First-principles data

Compound, Space group, System, Functional, Remark, Electron affinity (EA) [eV]
CsZnInCl6 (11-20) surface, "P312, #149", t_film = 12.9 Å, DFT (r2SCAN), -, 3.6
RbScGeCl6 (11-20) surface, "P312, #149", t_film = 6.7 Å, DFT (PBEsol), -, 3.6
BaGeP2, I-42d, "(110) surface, 15.2 Å film", DFT (PBEsol), -, 3.1
MnS2, "R-3m, #166", "atomically thin sheet, 4-layer stack", hybrid DFT (HSE06), doubtful, 5.6
YAgS2 (100) surface, "P2/m, #10", t_film = 13.0 Å, HISS, -, 2.3
SnZnS2, -, atomically thin sheet, AM05, doubtful, 3.9
LaVO4 (100) surface, "P4/nbm, #125", t_film = 11.5 Å, r2SCAN+rVV10, -, 4.0
CuC4N2H4Cl2, -, "Cd at the Cu position in a sheet, 1 in every 4 substituted", DFT (PBEsol), "doubtful: the cells may be in different spin or electronic states, so their differences needn't come from the stated change", 5.0
InAl4AsSb4, R3m, "(11-20) surface, 8.7 Å film", HISS, -, 3.9
BeP2 (100) surface, "P21/c, #14", t_film = 7.9 Å, HSE12s, -, 3.8
Na2AgPO4 (100) surface, "I-42m, #121", t_film = 4.8 Å, hybrid DFT (HSE06), -, 1.9
KRhF6, R-3, "(11-20) surface, 3.7 Å film", HSE12s, -, 7.7
CdTiTeO6 (11-20) surface, "P312, #149", t_film = 5.2 Å, HSEsol, -, 5.1
NaLi4NBr2 (11-20) surface, "R-3m, #166", t_film = 3.8 Å, DFT (r2SCAN), -, 1.8
Bi5SbSe2Te7, "Cm, #8", "atomically thin sheet, 1L nanosheet", r2SCAN+D3(BJ), -, 4.4
ordered In0.75Ga0.25P (100) surface, "I-42m, #121", t_film = 14.4 Å, DFT (PBEsol), -, 4.1
In3GaPAs3, Cm, "(010) surface, 4.2 Å film", PBEsol+D3, -, 3.5
RhPCl2, -, atomically thin sheet, HSE03, doubtful, 4.7
HfSe3, -, "S at the Se position (3-fold site) in a sheet, 1 in every 48 substituted", DFT (PBEsol), -, 5.1
ZrS2IBr, "P-1, #2", "atomically thin sheet, 2-layer stack", DFT (LDA), -, 4.7
MgB2C2 (001) surface, "Pnnm, #58", t_film = 8.3 Å, DFT (PBEsol), -, 3.8
Hf2Zr3Se10, C2/m, "sheet, 1 layer", HSE06+D3, -, 4.9
Th2N2S (11-20) surface, "P-3m1, #164", t_film = 8.0 Å, DFT (PBEsol), -, 2.2
ZrSe2I2, -, "As substituting for Se (site 1 of 2) in a sheet, 1 in 12", DFT (PBEsol), -, 5.0
Cd2ZnS2Te (100) surface, "Imm2, #44", t_film = 6.2 Å, r2SCAN+D4, "doubtful: the cells may differ in a second way, such as a distortion that only some of them made, so their differences needn't come from the stated change", 3.7
NaH3ZnO3, P42bc, "(100) surface, 10.7 Å film", DFT (r2SCAN), -, 2.5
hexagonal LaH3O3 (0001) surface, "P63/m, #176", t_film = 9.5 Å, DFT (r2SCAN), -, 1.1
Cs2PdH2 (001) surface, "Pnnm, #58", t_film = 8.1 Å, r2SCAN+SOC, -, 1.1
MnTeMoO6, "P21212, #18", "atomically thin sheet, 1L nanosheet", hybrid DFT (HSE06), not the ground state, 4.5
Na2HfI6, "R-3, #148", "atomically thin sheet, 3-layer stack", r2SCAN+D3(BJ), -, 4.0
Zr3S3Se2Te, "Cm, #8", "atomically thin sheet, 2-layer stack", r2SCAN+D3(BJ), doubtful, 5.1
Y2SSeH2 (11-20) surface, "P-3m1, #164", t_film = 9.4 Å, r2SCAN+rVV10, -, 2.8